Computed values

Task: estimate the GGA-PBE result for Y2SSe2 (space group P-6m2, hexagonal).
Answer: incompressibility 56 GPa

Task: estimate the WC result for a neutral molybdenum vacancy (V_Mo) in 2H-MoS2 (space group P63/mmc, hexagonal) (calculated in a cell of 24 atoms) (remark: doubtful: the moment doesn't fit the electron count, so bands are partly filled on this k-mesh).
Answer: total spin moment ms of the cell 1.872 Bohr magnetons and maximum spin magnetic moment on a single atom 0.229 Bohr magnetons

Task: estimate the GGA-PBE result for a CdZn2S2Se(100) slab (space group Imm2, orthorhombic) (film thickness 8.0 Å).
Answer: ionization energy 5.87 eV

Q: What does optB88-vdW give for a 2D sheet of InAlSeTe (space group P3m1, trigonal) (3 ML) (remark: doubtful)?
A: The conduction band minimum below the vacuum level is 5.14 eV.

Q: What does LDA give for the (11-20) surface of Zn2SSe (space group P3m1) (5.8 Å film)?
A: The ionization energy is 6.32 eV.

Task: estimate the PBE0 result for a bromine-on-selenium substitution (Br_Se) (site 2 of 3) in HfSnSSe3 (space group P3m1, trigonal) (with 8.33% bromine) (remark: doubtful).
Answer: total spin moment ms of the cell 0.500 Bohr magnetons and maximum spin magnetic moment on a single atom 0.062 Bohr magnetons

Q: What does PBE+D3(BJ) give for a sheet of Janus SnSSe (space group P3m1) (2 layers)?
A: The energy of cleavage is 0.36 J/m^2.

Q: What does GGA-PBE give for Co2LiCuO8 (space group Immm)?
A: The volume per atom is 9.8 Å^3/atom.

Task: estimate the GGA-PBE result for In substituting for Zn (next to 4 S) in CdZnSSe (space group P3m1) (25% In).
Answer: a-axis length 4.175 Å, c 13.88 Å, mean distance between the dopant and its 4 nearest neighbours 2.657 Å and change in cell volume per atom 5.499 %

Q: What does GGA-PBE give for a zinc-on-lithium substitution (Zn_Li) in lithium fluoride (LiF) (space group I4/mmm, tetragonal) (1-in-16 doping, with +0.5% equibiaxial strain parallel to (001))?
A: The substitution energy is 5.34 eV.

Task: estimate the SevenNet-l3i5 (machine-learned potential) result for the (10-10) surface of K2RhF6 (space group P-3m1) (14.8 Å film).
Answer: surface energy σ 0.20 J/m^2

Q: What does optB88-vdW give for a neutral palladium antisite on the silicon site (Pd_Si) (next to 6 Co, 1 Pd and 6 Si) in cobalt palladium silicide (Co3PdSi4) (space group R3, rhombohedral) (calculated in a cell of 32 atoms)?
A: The average DOS within approximately ±0.4 eV of the Fermi level is 0.366 states/eV per atom.

Q: What does GGA-PBEsol give for a silicon-on-indium substitution (Si_In) in cadmium indium oxide (CdIn2O4) (space group I41/amd, tetragonal) (1 in every 8 substituted) (remark: doubtful: it includes the strain energy of another functional's geometry)?
A: The substitution energy is -2.10 eV.

Task: estimate the GGA-PBE result for the (110) face of iron cobalt silicide (FeCo2Si) (space group Fm-3m, cubic) (film thickness 7.8 Å).
Answer: work function 4.83 eV

Task: estimate the r²SCAN result for a tin-on-indium substitution (Sn_In) in indium aluminum sulfide (InAlS3) (space group P63/mmc, hexagonal) (with 12.5% tin) (remark: doubtful: the moment doesn't fit the electron count, so bands are partly filled on this k-mesh).
Answer: total spin moment ms of the cell 0.556 Bohr magnetons and maximum spin magnetic moment on a single atom 0.127 Bohr magnetons

Task: estimate the r²SCAN result for orthorhombic perovskite SrHfO3 (space group Pnma, orthorhombic).
Answer: volume per atom 13.7 Å^3/atom